We ran HSE06 on the (001) surface of ScZrGe (space group #129) (15.0 Å thin film) (remark: doubtful: it includes the strain energy of another functional's geometry) and found that its surface energy is 1.01 J m⁻².
When an Al atom occupying a Mg lattice site in Mg<sub>2</sub>TiIn<sub>3</sub>S<sub>8</sub> (space group #166) (substitution level 1/4) is calculated with MACE-MPA-0 (machine-learned potential), the substitutional energy is 1.22 eV.
We ran SevenNet-l3i5 (machine-learned potential) on a neutral Zr vacancy in Zr<sub>2</sub>AgZn<sub>6</sub> (space group #191) (27-atom supercell, elemental reference states) and found that its E<sub>f</sub> is 1.72 eV.
We ran SCAN+rVV10 on an Ag atom occupying a Mg lattice site in BaMgBiF (space group #129) (substitution level 1/8) (remark: doubtful) and found that its net spin magnetic moment per cell is 1 μB.
We ran r2SCAN on a neutral vanadium-on-Ti antisite (site 2 of 2) in Ti<sub>3</sub>V<sub>2</sub>C<sub>5</sub> (space group #12) (supercell of 30 atoms) and found that its N(E) within ~0.4 eV of E<sub>F</sub> is 0.372 states/eV per atom.
We ran r2SCAN on a Ba atom occupying a Rb lattice site in ordered Rb<sub>0.5</sub>K<sub>0.5</sub>PbAs (space group #156) (substitution level 1/4) and found that its lattice constant a is 4.383 Å, its unit-cell parameter c is 12.53 Å, its ⟨d⟩ from the doped site to its 3 NNs is 3.166 Å and its ΔV/V (per-atom volumes) is 0.790 %.
We ran HSE06 on a neutral Co vacancy in HfCoPtIn (space group R3m) (32-atom cell, from the pure elements) (remark: doubtful: it includes the strain energy of another functional's geometry) and found that its E<sub>f</sub> is 0.47 eV.
When Fe5Ni7 (space group C2/m) is calculated with r2SCAN, the N(E) within ~0.4 eV of E<sub>F</sub> is 0.738 states/eV per atom, the spin polarization P close to the Fermi level is -60.65 %, the modulus of rigidity (Hill average) is 64.95 GPa, the Hill-averaged Young's modulus is 175.4 GPa, the maximum local spin moment is 3.034 μB and the Poisson's ratio ν<sub>H</sub> in the Hill approximation is 0.350.
We ran LDA on a Ca atom occupying a Na lattice site in NaH<sub>2</sub>I (space group #11) (25% Ca doping) (remark: doubtful) and found that its net spin magnetic moment per cell is 0.339 μB and its maximum local spin moment is 0.037 μB.
When the (001) surface of SrAgBi (space group #62) (12.7 Å thin film) is calculated with HSE06 (remark: doubtful: it includes the strain energy of another functional's geometry), the surface energy is 0.69 J m⁻².
When a Pb atom occupying a Cu lattice site in La<sub>2</sub>Cu<sub>2</sub>O<sub>5</sub> (space group #55) (substitution level 1/8) is calculated with N12, the N(E) within ~0.4 eV of E<sub>F</sub> is 0.231 states/eV per atom.
When TaNb<sub>2</sub>VS<sub>10</sub> (space group #6) is calculated with r2SCAN+D3(BJ)+SOC, the enthalpy of formation is -0.83 eV per atom.
We ran PBEsol on a neutral Nb-on-In antisite in Nb<sub>2</sub>Ru<sub>3</sub>In (space group #123) (supercell of 24 atoms) and found that its N(E) within ~0.4 eV of E<sub>F</sub> is 1.019 states/eV per atom.
When Ti<sub>6</sub>NbMoCo<sub>4</sub> (space group #139) is calculated with N12, the N(E) within ~0.4 eV of E<sub>F</sub> is 1.084 states/eV per atom.
When the (101) surface of Ti<sub>3</sub>Nb<sub>2</sub>Ru<sub>5</sub> (space group #123) (9.0 Å thin film) is calculated with r2SCAN, the N(E) within ~0.2 eV of E<sub>F</sub> is 0.699 states/eV per atom.
We ran r2SCAN on the (010) surface of WAs<sub>2</sub> (space group #36) (17.6 Å thin film) and found that its N(E) within ~0.2 eV of E<sub>F</sub> is 0.290 states/eV per atom.
When the (001) surface of Rh<sub>5</sub>NiIn<sub>6</sub> (space group #10) (6.8 Å thin film) is calculated with HSEsol (remark: doubtful: it includes the strain energy of another functional's geometry), the surface energy is 1.42 J m⁻².
When the (100) surface of AuAg<sub>4</sub>Al (space group #65) (7.8 Å thin film) is calculated with LDA, the work function Φ is 4.76 eV.
We ran HSE06+D3 on a sheet of NiO2 (space group R-3m) (3 layers) and found that its energy of cleavage is 0.29 J m⁻².
We ran PBEsol on the (11-20) surface of O3-type NaCoO<sub>2</sub> (4.3 Å thin film) (remark: doubtful) and found that its surface energy is 1.44 J m⁻².
We ran PBEsol on the (001) surface of NaRuBi<sub>2</sub>O<sub>6</sub> (space group #14) (4.0 Å thin film) (remark: not the ground state) and found that its maximum local spin moment is 1.384 μB.
We ran TM on a neutral P vacancy (site 1 of 4) in InGa5P6 (space group Pmm2) (24-atom cell) (remark: doubtful: the moment doesn't fit the electron count, so bands are partly filled on this k-mesh) and found that its theoretical electronic gap between occupied and empty levels is 0.000 eV.
When a slab model of the (100) surface of SrMg<sub>2</sub>PtGa (around 9 angstroms thick, outermost gallium swapped out for aluminum) is calculated with HSE06, the theoretical band gap is 0.00 eV.
When LaCu<sub>2</sub> (space group #141) is calculated with r2SCAN, the N(E) within ~0.2 eV of E<sub>F</sub> is 0.622 states/eV per atom.
When the (100) surface of ordered InP<sub>0.6</sub>Sb<sub>0.4</sub> (space group #5) (4.8 Å thin film) is calculated with r2SCAN+D3(BJ), the theoretical band gap is 0.00 eV.
We ran r2SCAN on HfNb<sub>2</sub>Ga<sub>3</sub> (space group #10) and found that its lattice constant a is 4.128 Å, its unit-cell edge length b is 4.097 Å, its unit-cell parameter c is 6.336 Å, its ρ<sub>calc</sub> is 9.399 g/cm3, its avg. NN distance r<sub>NN</sub> is 2.828 Å and its mean nearest-neighbour (NN) distance of hafnium for a coordination number of 12 is 2.898 Å.
We ran BEEF-vdW on HfScZr6Sb4P4 (space group Cm) (remark: doubtful: it includes the strain energy of another functional's geometry) and found that its ΔE<sub>mix</sub> vs. P3m1 HfZr<sub>3</sub>Sb<sub>2</sub>P<sub>2</sub> and P3m1 ScZr<sub>3</sub>Sb<sub>2</sub>P<sub>2</sub> is -2.513 meV atom⁻¹.
When Sb substituting for Bi (5-fold site) in BaRhPdBi2 (space group P-1) (1 in 12) is calculated with HSE06, the N(E) within ~0.4 eV of E<sub>F</sub> is 0.471 states/eV per atom.
When an Y atom occupying a Sc lattice site in thortveitite-type Sc<sub>2</sub>Si<sub>2</sub>O<sub>7</sub> (substitution level 1/6) is calculated with HSE06, the lattice constant a is 6.566 Å, the unit-cell edge length b is 8.578 Å, the unit-cell parameter c is 4.688 Å, the ⟨d⟩ from the doped site to its 6 NNs is 2.279 Å and the ΔV/V (per-atom volumes) is 1.615 %.
We ran r2SCAN on a neutral Al vacancy (site 5 of 5) in In<sub>2</sub>Al<sub>5</sub>As<sub>7</sub> (space group #8) (supercell of 42 atoms) and found that its mean radial shift ⟨Δr⟩ of the defect's first neighbours (negative if inward) is -0.168 Å and its maximum displacement of a host atom from its unrelaxed position is 0.422 Å.
We ran PBEsol on Ru<sub>12</sub>AlGa<sub>2</sub> (space group #87) and found that its N(E) within ~0.4 eV of E<sub>F</sub> is 1.163 states/eV per atom and its ΔE<sub>mix</sub> vs. I4/m Ru<sub>4</sub>Ga and I4/m Ru<sub>4</sub>Al is -1.146 meV atom⁻¹.
When AuNiBi (space group F-43m) is calculated with r2SCAN, the lattice constant a is 6.196 Å.